Computed values

At the binary-encounter-Bethe (BEB) theory on G0W0 levels//ωB97X-D3(BJ) level, gaseous SbCl2Br (name: bromodichloroantimony) (remark: not checked against measurements) shows an electron energy E_max at peak ionization cross section of 62 eV.
At the binary-encounter-Bethe (BEB) theory on G0W0 levels//ωB97X-D3(BJ) level, gaseous Sb(CF3)3 (name: tris(trifluoromethyl)antimony) (remark: not checked against measurements) shows an electron energy E_max at peak ionization cross section of 110 eV.
At the binary-encounter-Bethe (BEB) theory on G0W0 levels//ωB97X-D3(BJ) level, gaseous SiBr2I (name: dibromoiodosilyl radical) (remark: not checked against measurements) shows an electron energy E_max at peak ionization cross section of 57 eV.
According to binary-encounter-Bethe (BEB) theory on G0W0 levels//ωB97X-D3(BJ), gaseous Te(OiPr)2 (name: diisopropoxotellurium) (remark: not checked against measurements) has an electron energy E_max at peak ionization cross section of 72 eV.